{"formula": "the reaction CN* → C* + N* on Rh(100)", "xc": "rev-vdW-DF2", "C-N bond length in the transition state (breaking bond) [Å]": 1.87, "abs(ν_imag) at the TS, rigid slab [cm-1]": 384, "transition-state net Bader charge of the adsorbate [e]": -0.95, "ZPE difference between transition state and initial state [eV]": -0.05}
{"formula": "SiHCl2 adsorbed on a silicon-terminated NiSi2(111) slab precovered with 8.7 chlorine atoms per nm²", "case": "supercell area of 1.15 nm²", "xc": "r²SCAN+rVV10//rev-vdW-DF2", "remark": "the same calculation in rev-vdW-DF2 missed its lab check on clean surfaces; the surface itself rearranges; an adsorbed state may be short-lived", "formation energy relative to HCl(g), SiH4(g) and H2(g) [eV]": -0.83, "coverage-induced change in adsorption energy from the clean surface (positive if weaker) [eV]": 1.74}
{"formula": "reaction 7/11 ZrSi2(s) + SiH3N(CH3)2(g) → 1/11 Si3N4(s) + 2 SiC(s) + 7/11 ZrN(s) + 9/2 H2(g)", "xc": "optB88-vdW//rev-vdW-DF2", "remark": "not checked against measurements", "ΔEel for the reaction [eV]": -2.20, "ΔG at 200 °C with each gas at 1 bar [eV]": -4.49, "ΔG at 300 °C with each gas at 1 bar [eV]": -4.81, "ΔG at 400 °C with each gas at 1 bar [eV]": -5.15}
{"formula": "dimerized Si(100)-(2×1) slab with one Si–NH2 and one Si–H bond per dimer (all Si–NH2 on the same side of the row)", "case": "band of the antisymmetric Hf-N stretch of N bonded to two C and Hf (mixed with the rock of CH3 bonded to C; rock of CH3 bonded to N; one mode per cell) at the reacting site after the step N-H* + Hf(NEtMe)4 → N-Hf(NEtMe)3* + HNEtMe, 1.2 nm² surface cell", "xc": "r²SCAN+rVV10", "remark": "the product may have lower forms", "avg. bond length (stretching bonds) [Å]": 2.056, "longitudinal interatomic force constant (Cartesian IFC) of the bond [eV/Å²]": 15.6, "relative weight of the specified vibration in the band [%]": 28}